Simulation summary

| Crystal | Space group | Case | Functional | Remark | Result |
|---|---|---|---|---|---|
| Li2MnF5 | C2/c, No. 15 | uniaxial strain ε = -1% along [010] | CHGNet 0.3.0 (machine-learned potential) | not the ground state | energy relative to the unstrained cell 0.154 meV/atom; uniaxial stress, positive in tension -0.440 GPa |
| Cd4HgS2Te3 | Cm, No. 8 | (100) in-plane biaxial strain of +2% | MACE-MPA-0 (machine-learned potential) | - | energy relative to the unstrained cell 4.687 meV/atom; mean in-plane stress, positive in tension 1.159 GPa |
| Ti3Co3Ge2Si | P-6, No. 174 | +3.6% strain along the [1-100] axis, no transverse cell relaxation | MACE-MPA-0 (machine-learned potential) | - | energy relative to the unstrained cell 12.18 meV/atom; uniaxial stress, positive in tension 7.533 GPa |
| In4Ga2P3As3 | Cm, No. 8 | (001) in-plane biaxial strain of -1.5% | PET-OMat-S+D3(BJ) (machine-learned potential) | - | energy relative to the unstrained cell 4.456 meV/atom; mean in-plane stress, positive in tension -1.921 GPa |
| Li2AsPS6 | Cm, No. 8 | (100) in-plane biaxial strain of +2% | PET-OMat-S+D3(BJ) (machine-learned potential) | - | energy relative to the unstrained cell 2.121 meV/atom; mean in-plane stress, positive in tension 0.849 GPa |
| PbTiCl3I3 | - | two-dimensional structure, biaxially strained in plane by +1.6% | DFT (PBEsol) | - | energy relative to the unstrained cell 0.479 meV/atom; mean in-plane stress, positive in tension 0.210 N/m |
| Pd3Cu | Cmmm | +0.8% biaxial strain in the (001) plane | MEAM (force field) | - | energy relative to the unstrained cell 1.264 meV/atom; mean in-plane stress, positive in tension 1.830 GPa |
| Ga7AlP2As6 | R3, No. 146 | (0001) in-plane biaxial strain of -1.2% | PET-OMat-S+D3(BJ) (machine-learned potential) | - | energy relative to the unstrained cell 2.680 meV/atom; mean in-plane stress, positive in tension -1.775 GPa |
| CdZnSSe | Pmm2, No. 25 | (001) in-plane biaxial strain of -0.8% | SevenNet-0 (machine-learned potential) | - | energy relative to the unstrained cell 0.505 meV/atom; mean in-plane stress, positive in tension -0.411 GPa |
| GeSi3O8 | C2, No. 5 | (001) in-plane biaxial strain of +4.5% | DFT (PBE) | - | energy relative to the unstrained cell 9.252 meV/atom; mean in-plane stress, positive in tension 2.248 GPa |
| Ruddlesden-Popper Sr2HfO4 | I4/mmm | -1% uniaxial strain along [100] | DFT (PBE) | - | energy relative to the unstrained cell 1.252 meV/atom; uniaxial stress, positive in tension -2.460 GPa |
| W3N8 | Cmmm, No. 65 | (100) in-plane biaxial strain of -0.5% | SevenNet-0 (machine-learned potential) | doubtful: it relaxed to a cell whose proportions differ from the given one's by over 8% | energy relative to the unstrained cell 0.907 meV/atom; mean in-plane stress, positive in tension -2.329 GPa |
| MgZnO2 | Pmn21 | +1% uniaxial strain along [010] | PET-OMat-S (machine-learned potential) | - | energy relative to the unstrained cell 0.265 meV/atom; uniaxial stress, positive in tension 0.676 GPa |
| LaAlTa2S8 | Cm | -3% biaxial strain in the (001) plane | DFT (PBE) | - | energy relative to the unstrained cell 13.19 meV/atom; mean in-plane stress, positive in tension -2.879 GPa |
| Ca2SnO4 | Pbam, No. 55 | uniaxial strain ε = -1.5% along [001] | r2SCAN meta-GGA | - | energy relative to the unstrained cell 2.050 meV/atom; uniaxial stress, positive in tension -3.393 GPa |
| AlGa3O6 | R3, No. 146 | (0001) in-plane biaxial strain of +1.5% | PET-OMat-S (machine-learned potential) | - | energy relative to the unstrained cell 5.923 meV/atom; mean in-plane stress, positive in tension 6.381 GPa |
| chalcopyrite AgGaSe2 | I-42d | -3.6% biaxial strain in the (001) plane | DFT-LDA | - | energy relative to the unstrained cell 11.78 meV/atom; mean in-plane stress, positive in tension -2.238 GPa |
| Ba2TiSnO6 | P4/mmm | +2.4% uniaxial strain along [001], other dimensions held | r2SCAN meta-GGA | - | energy relative to the unstrained cell 6.099 meV/atom; uniaxial stress, positive in tension 6.304 GPa |
| Ti2CSn MAX phase | P6_3/mmc, No. 194 | (0001)-plane biaxial strain: +1.6%, cell clamped out of plane | PET-MAD-S 1.6 (machine-learned potential) | - | energy relative to the unstrained cell 6.777 meV/atom; mean in-plane stress, positive in tension 4.426 GPa |
| SiGe | P-6m2, No. 187 | (10-10)-plane biaxial strain: -1.5%, cell clamped out of plane | PET-OMat-S (machine-learned potential) | - | energy relative to the unstrained cell 5.839 meV/atom; mean in-plane stress, positive in tension -2.914 GPa |
| alpha-Fe | - | uniaxial strain ε = +2.25% along [110] | DFT (PBEsol) | doubtful | energy relative to the unstrained cell 4.038 meV/atom |
| zinc-blende CuCl | - | uniaxial strain ε = -1% along [001] | GFN1-xTB (tight binding) | - | energy relative to the unstrained cell 0.132 meV/atom; uniaxial stress, positive in tension -0.205 GPa |
| HfZrSnSe6 | - | sheet, +4.5% biaxial strain in its plane | DFT (PBEsol) | - | energy relative to the unstrained cell 36.18 meV/atom; mean in-plane stress, positive in tension 2.879 N/m |
| KAlTe2 | I4/mcm, No. 140 | (001) in-plane biaxial strain of -1% | DFT (PBEsol) | - | energy relative to the unstrained cell 0.934 meV/atom; mean in-plane stress, positive in tension -0.473 GPa |